{"compound": "YHf3", "space_group": "P63/mmc", "method": "DFT (r2SCAN)", "interband imaginary permittivity ε″ at 0.5 eV": 49, "interband imaginary permittivity ε″ at 0.75 eV": 40, "interband imaginary permittivity ε″ at 1 eV": 39, "interband imaginary permittivity ε″ at 1.25 eV": 31, "interband imaginary permittivity ε″ at 1.5 eV": 27, "interband imaginary permittivity ε″ at 2 eV": 24}
{"compound": "Co2TiY", "space_group": "P4/mmm", "method": "DFT (r2SCAN)", "interband imaginary permittivity ε″ at 3 eV": 19, "interband imaginary permittivity ε″ at 5 eV": 8.5}
{"compound": "Ag6InZn5", "space_group": "Cmmm", "method": "DFT (r2SCAN)", "interband imaginary permittivity ε″ at 3 eV": 8.8, "interband imaginary permittivity ε″ at 5 eV": 2.8}
{"compound": "CuHf4Rh", "space_group": "P4/mmm", "method": "DFT (r2SCAN)", "interband imaginary permittivity ε″ at 3 eV": 16, "interband imaginary permittivity ε″ at 5 eV": 10}
{"compound": "FrGaGe", "space_group": "P-6m2", "method": "DFT (r2SCAN)", "interband imaginary permittivity ε″ at 0.5 eV": 9.0, "interband imaginary permittivity ε″ at 0.75 eV": 20, "interband imaginary permittivity ε″ at 1 eV": 21, "interband imaginary permittivity ε″ at 1.25 eV": 12, "interband imaginary permittivity ε″ at 1.5 eV": 8.8, "interband imaginary permittivity ε″ at 2 eV": 6.3}
{"compound": "InNbTa2", "space_group": "P4/mmm", "method": "DFT (r2SCAN)", "interband imaginary permittivity ε″ at 3 eV": 19, "interband imaginary permittivity ε″ at 5 eV": 8.8}
{"compound": "CuFeZn2", "space_group": "R-3m", "method": "DFT (r2SCAN)", "interband imaginary permittivity ε″ at 0.5 eV": 79, "interband imaginary permittivity ε″ at 0.75 eV": 59, "interband imaginary permittivity ε″ at 1 eV": 70, "interband imaginary permittivity ε″ at 1.25 eV": 45, "interband imaginary permittivity ε″ at 1.5 eV": 30, "interband imaginary permittivity ε″ at 2 eV": 15}
{"compound": "Sc2Pd2Ga3Ge", "space_group": "Cm", "method": "DFT (r2SCAN)", "interband imaginary permittivity ε″ at 3 eV": 13, "interband imaginary permittivity ε″ at 5 eV": 9.5}
{"compound": "PbYZr2", "space_group": "Cmcm", "method": "DFT (r2SCAN)", "interband imaginary permittivity ε″ at 0.5 eV": 42, "interband imaginary permittivity ε″ at 0.75 eV": 40, "interband imaginary permittivity ε″ at 1 eV": 33, "interband imaginary permittivity ε″ at 1.25 eV": 30, "interband imaginary permittivity ε″ at 1.5 eV": 26, "interband imaginary permittivity ε″ at 2 eV": 20}
{"compound": "Sc3Ni8Zn", "space_group": "R3m", "method": "DFT (r2SCAN)", "interband imaginary permittivity ε″ at 3 eV": 12, "interband imaginary permittivity ε″ at 5 eV": 8.6}
{"compound": "AlGa2La3", "space_group": "P4/mmm", "method": "DFT (r2SCAN)", "interband imaginary permittivity ε″ at 3 eV": 10, "interband imaginary permittivity ε″ at 5 eV": 6.2}
{"compound": "Pd3P", "space_group": "Pnma", "method": "DFT (r2SCAN)", "interband imaginary permittivity ε″ at 0.5 eV": 66, "interband imaginary permittivity ε″ at 0.75 eV": 42, "interband imaginary permittivity ε″ at 1 eV": 31, "interband imaginary permittivity ε″ at 1.25 eV": 29, "interband imaginary permittivity ε″ at 1.5 eV": 28, "interband imaginary permittivity ε″ at 2 eV": 17}